DFT results

Crystal	Symmetry	System	Method	Remark	Result
gas-phase reaction Nb(NtBu)(NMe2)3 → Nb(NtBu)(NMe2)2 + NMe2	-	-	CCSD(T)//PBE0-D3(BJ)	not checked against measurements	BDE at 298 K 354.3 kJ/mol
indium gallium zinc oxide	R3m	Cr dopant on a Zn site, ordered model, charge +2, 2 unpaired electrons, no free-carrier scattering, 1e20 defects/cm³, averaged over directions	PBEsol (partly with r²SCAN force constants) + T-matrix and Boltzmann transport	the same calculation in r2SCAN missed its lab check on dopants that give free carriers; the defect's scattering is probably a little low; leaves out scattering by the defect's spin or reorientation; the real, disordered material conducts heat much less well; probably a little high, from the phonon mesh	phonon thermal conductivity degradation (T = 300 K) 15 %; increase in thermal resistivity at 300 K 7.5 m K/kW
V_O in a-In-Ga-Zn-O (In:Ga:Zn = 1:3:6)	-	mean over samples, Fermi level at the conduction band minimum, against ½O2	HSE06 (relaxed in HSE06)	a learned potential made the glass; not checked against measurements	combined formation (lowest) and long-range migration energy, E_f + Eb, in the +2 charge state 4.21 eV
SiMe2(NMe2)2 adsorbed on fluorinated β-Ga2O3(010), with 2.9 terminal F and 8.7 bridging F per nm²	-	coverage 0.73 per nm², intact	r²SCAN+rVV10	the surface is metastable, as it has a lower form	Bader net charge on the adsorbed molecule or its fragments 0.44 e; adsorbate-induced shift of the vacuum level -1.54 eV